B2BaO5Sr in P1 | r²SCAN | formation energy from the elements: -3.00 eV per atom
AgLaPbSeTe2 in Cmcm | HISS+SOC | calculated minimum direct energy gap: 1.477 eV | harmonic average of the effective mass of holes over crystal directions: 0.456 mₑ